Calculated properties

amorphous InGaZnO4 of low density (5.53 g/cm³), Ga atom (bonded to 4 O; 2.44 Å from the defect) at interstitial H (charge -1; as a hydroxyl; nearest metals Zn at 2.4 Å, Ga at 2.4 Å, Ga at 2.5 Å, Ga at 2.6 Å and In at 2.7 Å) | HSE06 on r²SCAN geometries (remark: such values missed their lab check; a learned potential made the glass; metals trap two of the electrons, and in HSE06 such forms are almost never as stable as charge +1; includes a lasting rearrangement of the glass) | quadrupole coupling C_Q of ⁷¹Ga: 14.5 MHz